First-principles data

## tetragonal InCu2Ca [P4/mmm, #123]
hybrid DFT (HSE06) results
DOS near EF (about ±0.2 eV): 0.337 states/eV per atom
mean carrier speed at the Fermi energy: 8.354 10⁵ m/s
Hill-averaged shear modulus GH: 23.49 GPa
VRH-averaged elastic modulus E: 61.31 GPa
C11: 92.77 GPa
C12: 31.75 GPa